{"formula": "RhNi4(100) surface", "sg": "I4/m, No. 87", "case": "8.4 Å film", "xc": "GGA-PBEsol", "work function [eV]": 4.87}